Simulation summary

[DFT (PBEsol)] VFe, (110) film, about 10 Å thick, with Co for the outermost V (remark: doubtful): magnetic moment = 0.99 μB/atom
[DFT (r2SCAN)] Na2LiNi3O6 (P-1), (001) surface, 18.6 Å film: magnetic moment = 0.25 μB/atom
[DFT (PBEsol)] L10 NiPt (P4/mmm), (110) surface, 5.7 Å film (remark: doubtful): magnetic moment = 0.57 μB/atom
[revPBE] Ni-Fe compound Ni3Fe, slab cut parallel to the (111) plane, about 8 Å thick, with Pd for the outermost Ni: magnetic moment = 1.10 μB/atom
[DFT (r2SCAN)] monoclinic chromium selenide Cr3Se4 (C2/m, #12): magnetic moment = 1.43 μB/atom
[DFT (PBE)] Heusler Ru2FeSi: magnetic moment = 0.97 μB/atom
[DFT (PBE)] orthorhombic Ti-Nb-Co-Ru compound Ti2Nb2Co3Ru (Fmmm, #69): magnetic moment = 0.53 μB/atom
[PBE+D2] hcp cobalt: magnetic moment = 1.58 μB/atom [measured: saturation moment per atom 1.7 μB (0 K)]
[DFT (PBEsol)] TiCrN2 (P4/mmm), (110) surface, 8.3 Å film: magnetic moment = 0.65 μB/atom
[DFT (PBEsol)] monoclinic lithium nickelate (LiNiO2) (C2/m, #12), (100) face, 9.5 Å film: magnetic moment = 0.26 μB/atom
[PW91] monoclinic Ni-Pt-Pd-Au compound NiPtPdAu (Cm, #8): magnetic moment = 0.28 μB/atom
[WC] orthorhombic hafnium titanium vanadium oxide HfTiV2O8 (Immm, #71): magnetic moment = 0.17 μB/atom
[optB88-vdW] hexagonal Co-Ag compound CoAg (11-20) (P-6m2, #187), 6.6 Å film: magnetic moment = 0.81 μB/atom
[DFT (PBEsol)] MoFeCuMg (P4mm), (110) surface, 5.6 Å film: magnetic moment = 0.56 μB/atom
[DFT (r2SCAN)] tetragonal SbVO4 (I-4m2, #119) (remark: not the ground state): magnetic moment = 0.33 μB/atom
[DFT (LDA)] cubic vanadium platinum silicide VPtSi (110) (F-43m, #216), 10.2 Å film: magnetic moment = 0.15 μB/atom